Computed values

PET-OMat-S (machine-learned potential) run on VRe7 in P4/mmm, #123 finished: bulk modulus = 322 GPa
PET-OMAD-S (machine-learned potential) run on Ca2Ag5Al2 in P4/mmm, #123 finished: bulk modulus = 65 GPa
DFT-PBEsol run on Fe3Pt4Si in I4/mmm, #139 finished: bulk modulus = 230 GPa
DFT (r2SCAN) run on HfIr in P4/mmm, #123 finished: bulk modulus = 224 GPa